First-principles data

We ran DFT-r2SCAN on Sc4PS3 [Pm-3m] and found that its CIELAB lightness is 51, its colour parameter a* is 23, its CIE 1976 b* coordinate is 1 and its chroma in the CIE L*a*b* colour space is 23.
We ran DFT-r2SCAN on Rh2PtSn [P4/mmm] and found that its CIELAB lightness is 83, its colour parameter a* is -1, its CIE 1976 b* coordinate is 3 and its chroma in the CIE L*a*b* colour space is 3.
When Y5Ag4Al [P4/mmm] is calculated with DFT-r2SCAN, the CIELAB lightness is 76, the colour parameter a* is 2, the CIE 1976 b* coordinate is 10 and the chroma in the CIE L*a*b* colour space is 10.
We ran DFT-r2SCAN on SrRh6Ga12 [R-3m] and found that its CIELAB lightness is 76, its colour parameter a* is 4, its CIE 1976 b* coordinate is 0.00 and its chroma in the CIE L*a*b* colour space is 4.
When Au5In2Ga [P1] is calculated with DFT-r2SCAN, the CIELAB lightness is 89, the colour parameter a* is 1, the CIE 1976 b* coordinate is 1 and the chroma in the CIE L*a*b* colour space is 1.
We ran DFT-r2SCAN on Sr2Pd6Ge3 [P-62m] and found that its CIELAB lightness is 78, its colour parameter a* is -2, its CIE 1976 b* coordinate is 1 and its chroma in the CIE L*a*b* colour space is 2.
When Pd5Ag2Sb [I4/mmm] is calculated with DFT-r2SCAN, the CIELAB lightness is 82, the colour parameter a* is 1, the CIE 1976 b* coordinate is 3 and the chroma in the CIE L*a*b* colour space is 3.
When IrZn4 [I4/m] is calculated with DFT-r2SCAN, the CIELAB lightness is 78, the colour parameter a* is 0.00, the CIE 1976 b* coordinate is 1 and the chroma in the CIE L*a*b* colour space is 1.
We ran DFT-r2SCAN on Ba4SrSn3O12 [Im-3m] and found that its CIELAB lightness is 30, its colour parameter a* is 0.00, its CIE 1976 b* coordinate is -8 and its chroma in the CIE L*a*b* colour space is 8.
When HfRhSi [Pnma] is calculated with DFT-r2SCAN, the CIELAB lightness is 76, the colour parameter a* is 2, the CIE 1976 b* coordinate is 6 and the chroma in the CIE L*a*b* colour space is 6.
When HgGeS [Pmmn] is calculated with r²SCAN+rVV10, the CIELAB lightness is 78, the colour parameter a* is -2, the CIE 1976 b* coordinate is -3 and the chroma in the CIE L*a*b* colour space is 3.
We ran DFT-r2SCAN on Ca2Cu3ZnP4 [P-4m2] and found that its CIELAB lightness is 67, its colour parameter a* is -5, its CIE 1976 b* coordinate is -5 and its chroma in the CIE L*a*b* colour space is 7.
When ordered V3Ge0.5Si0.5 [Pm-3] is calculated with DFT-r2SCAN, the CIELAB lightness is 81, the colour parameter a* is 1, the CIE 1976 b* coordinate is 1 and the chroma in the CIE L*a*b* colour space is 1.
When V5Fe [Cmmm] is calculated with DFT-r2SCAN, the CIELAB lightness is 83, the colour parameter a* is 0.00, the CIE 1976 b* coordinate is 7 and the chroma in the CIE L*a*b* colour space is 7.
We ran DFT-r2SCAN on ScCoCuIn [F-43m] and found that its CIELAB lightness is 72, its colour parameter a* is 5, its CIE 1976 b* coordinate is 1 and its chroma in the CIE L*a*b* colour space is 5.
When Zr2Zn [I4/mmm] is calculated with DFT-r2SCAN, the CIELAB lightness is 79, the colour parameter a* is 1, the CIE 1976 b* coordinate is -1 and the chroma in the CIE L*a*b* colour space is 1.